Compound, System, Method, Remark, Result
hydroxylated monoclinic ZrO2(001) with 7.5 bridging OH/nm², "reaction O-H* + Ta(NMe2)5 → O-Ta(NMe2)4* + HNMe2 (first ligand exchange), 1.07 nm² surface cell", HSE06-D3(BJ)//r²SCAN+rVV10, "r2SCAN+rVV10 missed its lab check on barriers; the path ends above the lowest product, and the step's own rise may be far lower", overall kinetic barrier for reaction and desorption (largest cumulative climb between any state and a later one) 0.90 eV
inward diffusion of F at the Ru/Si-terminated CsCl-type RuSi(110) surface, "the most weakly bound atom of an adsorbed layer of 5.5 F atoms/nm² (4 per cell), with the others left on the surface, from its most stable site on the surface to that 2.15 to 4.3 Å deep", RPBE on rescaled rev-vdW-DF2 geometries, "not checked against measurements; metastable, as a structure with another adatom moved lies lower; a lower route may have been missed; a lower minimum on the outer side makes the barrier from there higher; the saddle leads to a state with a displaced host atom; the saddle leads to a state with another adatom moved", "Ea (overall, without ZPE) 4.79 eV"
HfF4 (100) surface, "ligand transfer F* + Sn(acac)2 → acac* + SnF(acac), which hands acac to a top Hf atom (originally bonded to 6 F), 1.52 nm² surface cell", ωB97M-V//r²SCAN+rVV10, r2SCAN+rVV10 missed its lab check on barriers; a lower path may exist; a more strongly bound state lies off this path; no saddle was found, "overall barrier height with desorption, max(Ej − Ei) for state j after state i 0.70 eV"
"hydroxylated α-Al2O3(0001), with 15.3 bridging OH per nm²", "reaction O-H* + Ta(NtBu)(NMe2)3 → O-Ta(NtBu)(NMe2)2* + HNMe2 (first ligand exchange), 1.37 nm² supercell", rev-vdW-DF2//r²SCAN+rVV10, r2SCAN+rVV10 missed its lab check on barriers; a lower path may exist; includes a rearrangement after desorption, "overall kinetic barrier (largest E_later − E_earlier over all pairs of states, counting desorption) 0.69 eV"
amorphous Ta2O5 with a surface OH density of 4.7 nm⁻², "etch step *Ta + *OH + HF(g) → *Ta-F + H2O(g) (HF turning OH into H2O), Ta site with six starting O neighbours at 1.90, 1.90, 1.90, 2.04, 2.09, 2.10 Å, cell area 1.27 nm²", HSE06-D3(BJ)//r²SCAN+rVV10, "not checked against measurements; a better way to the gas may need less; a higher saddle may lie on the way; one patch of a glass that a learned potential made; other bonds change too; the saddle covers only a later part of the step; the surface is metastable, as it has a lower form", "overall barrier height (greatest energy of any state above any preceding one, desorption steps included) 1.44 eV"
inward diffusion of H at the Co/Si-terminated CoSi2(110) surface, "the most weakly bound atom of an adsorbed layer of 9.9 H atoms/nm² (8 per cell), with the others left on the surface, from its most stable site up to 2.15 Å deep to that 2.15 to 4.3 Å deep", RPBE on rescaled rev-vdW-DF2 geometries, not checked against measurements, "Ea (overall, without ZPE) 0.24 eV"
outward migration of nitrogen at the Al/Ni-terminated (110) surface of NiAl, "N adlayer at 5.7 at./nm² (4 at./cell), only the most weakly held atom starting below the surface, from its energetically preferred site within a depth of 2.15 Å to its preferred surface site", BEEF-vdW on rescaled rev-vdW-DF2 geometries, not checked against measurements, "Ea (overall, without ZPE) 0.95 eV"
"hydroxylated monoclinic-phase HfO2 (-111), OH site density 2.3 per nm² terminal plus 2.3 per nm² bridging", "reaction O-H* + Mn(iPr-amd)2 → O-Mn(iPr-amd)* + HiPr-amd (first ligand exchange; iPr-amd = N,N'-diisopropylacetamidinato), 1.31 nm² surface cell", HSE06-D3(BJ)//r²SCAN+rVV10, r2SCAN+rVV10 missed its lab check on barriers; a barrierless path may exist, overall kinetic barrier for reaction and desorption (largest cumulative climb between any state and a later one) 1.12 eV